crystal, symmetry, case, functional, result
orthorhombic Ni3Fe, Pmmn, +2% biaxial strain in the (001) plane, GGA-PBE, distance from nickel to the furthest atom in its first coordination sphere 2.584 Å; out-of-plane strain normal to (001) -1.557 %
orthorhombic NiVAs2, Pmn21, +1.6% uniaxial strain along [100], GGA-PBEsol, distance from nickel to the furthest atom in its first coordination sphere 2.937 Å; average Poisson strain -0.482 %
PtNi5, P2/m, +2.25% uniaxial strain along [010], GGA-PBE, distance from nickel to the furthest atom in its first coordination sphere 2.664 Å; average Poisson strain -0.743 %
monoclinic PdCo2Ni, P21/m, -1% biaxial strain in the (100) plane, GGA-PBEsol, distance from nickel to the furthest atom in its first coordination sphere 2.624 Å; out-of-plane strain normal to (100) 0.868 %
CoNiGe2, Pmn21, +1% biaxial strain in the (001) plane, GGA-PBE, distance from nickel to the furthest atom in its first coordination sphere 2.868 Å; out-of-plane strain normal to (001) -1.073 %
orthorhombic Hf2CoNi3Si4, C222, -, GGA-PBE, distance from nickel to the furthest atom in its first coordination sphere 2.270 Å
monoclinic RuNiCu2, Cm, -1% biaxial strain in the (100) plane, GGA-PBE, distance from nickel to the furthest atom in its first coordination sphere 2.663 Å; out-of-plane strain normal to (100) 0.748 %
Pt2Ni3Cu5, C2/m, +1.5% uniaxial strain along [100], GGA-PBE, distance from nickel to the furthest atom in its first coordination sphere 2.639 Å; average Poisson strain -0.457 %
monoclinic Ni3Sn2Sb2, C2/m, +1.5% uniaxial strain along [001], LDA, distance from nickel to the furthest atom in its first coordination sphere 2.822 Å; average Poisson strain -0.497 %
orthorhombic Co3NiSi8, Cmmm, +0.8% biaxial strain in the (001) plane, GGA-PBEsol, distance from nickel to the furthest atom in its first coordination sphere 2.346 Å; out-of-plane strain normal to (001) -0.646 %
monoclinic Fe2Co3Ni, Cm, +0.75% biaxial strain in the (100) plane, GGA-PBE, distance from nickel to the furthest atom in its first coordination sphere 2.847 Å; out-of-plane strain normal to (100) -0.668 %
orthorhombic NiCrO4, Cmcm, +0.8% biaxial strain in the (001) plane, LDA, distance from nickel to the furthest atom in its first coordination sphere 1.970 Å; out-of-plane strain normal to (001) -0.712 %